Simulation summary

formula; space group; system; theory; remark; result; experiment
BiVO₄; #12; -; r2SCAN; -; "softest optical mode frequency at q = 0 (negative if unstable) -90.73 cm^-1; average ε∞ 4.904; polarization-averaged long-wavelength refractive index 2.215"; BiVO4 (phase not stated): refractive index 2.45 (single crystal, at 670 nm, mean refractive index)
WMoGeSi₃; #8; -; PET-OMAD-S (machine-learned potential); -; mean atomic volume 13.7 Å3/atom; -
Au₃Sn₄; #12; -; HSE06; -; Debye characteristic temperature from elastic data 154.3 K; -
CsKPt₃Se₄; #42; -; PBEsol; -; "harmonic average of the effective mass of holes over crystal directions 0.725 m₀; isotropic shear modulus μ (Hill approximation) 6.82 GPa; Hill Young's modulus EH 18.18 GPa; maximum zone-centre vibrational frequency of the computational cell 237.3 cm^-1; E_mix (ref. K₂Pt₃Se₄ and Cs₂Pt₃Se₄, both Fmmm) 4.479 meV per atom; ν_VRH 0.332"; -
zinc-blende BP; -; uniaxial [110] strain of +1%; HLE17; -; calculated band gap 2.07 eV; unstrained BP (zinc blende, F-43m): band gap 1.97 eV (single crystal, 298 K, indirect, electroluminescence)
Zn2HgAsI3; Pm; +1.6% biaxial strain in the (010) plane; r2SCAN; -; "E(ε) − E(0) 1.899 meV per atom; ⟨σ∥⟩ (tension positive) 0.526 GPa"; -
In₄GaP₄Sb; #44; -; GW (G₀W₀@r²SCAN); -; calculated band gap 0.81 eV; -
Ga₃B₂As₄Sb; #44; -; PBEsol; -; mean atomic volume 19.6 Å3/atom; -
MgBi2O6; C2/m; -; HSE06; -; mean atomic volume 13.6 Å3/atom; -
KLaTi₂O₆; #12; -; LDA; doubtful; harmonic average of the effective mass of holes over crystal directions 2.653 m₀; -
La₄AlGa₃; #8; biaxially strained by -2% in the (001) plane; HSE06; -; calculated band gap 0.00 eV; -
RhAl₇; #123; -; HSE06; -; bulk modulus B0 112 GPa; -
SrY₂O₄; #227; -; LDA; doubtful: it includes the strain energy of another functional's geometry; ΔHf -3.71 eV per atom; -
FrLuS2; P63/mmc; on the lattice of FrLuSe2; r2SCAN; -; "mean nearest-neighbor separation 3.025 Å; mean bond length between the S site and its 3 nearest neighbours 2.795 Å"; -
Ni₆Cu₂C; #225; keeping the Ni₆Zn₂C lattice; MS-PBEl; -; average DOS within approximately ±0.2 eV of the Fermi level 1.033 states/eV per atom; -
CuGeTe; #31; -; WC; -; mean atomic volume 20.6 Å3/atom; -
TiIrRhPt; #47; uniaxial [100] strain of +3%; HSE06; -; mean atomic volume 14.3 Å3/atom; -
HfTiGe₄; #38; biaxially strained by +1.2% in the (001) plane; HSE06; -; calculated band gap 0.00 eV; -
BaSrCa₂P₂O; #107; uniaxial [001] strain of -1%; HISS; -; calculated band gap 1.75 eV; -
NbRuIr2; P4/mmm; -; SCAN; -; ΔHf -0.57 eV per atom; -
Ni₂GaSb; #187; -; TM; -; ΔHf -0.30 eV per atom; -
YNiAuZn; #160; -; r²SCAN+SOC; -; "average DOS within approximately ±0.2 eV of the Fermi level 0.531 states/eV per atom; mean Fermi speed 5.383 10⁵ m/s"; -
CsAgCdTe₂; #119; -; HSEsol; -; calculated band gap 1.68 eV; -
La2RhTe; R-3m; -; PET-OMat-S (machine-learned potential); without LO-TO splitting; maximum zone-center phonon frequency (no LO-TO splitting) 138 cm^-1; -